{"compound": "LaSc2Mg", "space_group": "Immm", "method": "r²SCAN", "largest spin moment within a sphere [μB]": 0.30}